Calculated properties

- ZrSiS4 [P2/m, #10]: r²SCAN+rVV10 energy of mixing from SiS2 and ZrS2 in the P-3m1 structure 142.8 meV/atom